Computed values

r2SCAN predicts that CaInNbO$_{5}$ (C2/c) has a crystal density of 4.52 g/cm³.